DFT results

m-HfO$_2$, Sr–Ta complex (Sr$_{Hf}$–Ta$_{Hf}$), ground-state configuration in each charge state by DFT-r2SCAN (remark: the supercell may bias an open shell's anisotropy; not checked against measurements) -> minimum principal component of the elastic dipole tensor for q = 0 (positive = expansive) 8.4 eV, P$_2$ (q = 0), elastic dipole tensor eigenvalue with P$_1$ ≤ P$_2$ ≤ P$_3$ (positive for expansion) 12.3 eV, largest principal value of the elastic dipole tensor in charge state 0 (positive for lattice expansion) 20.6 eV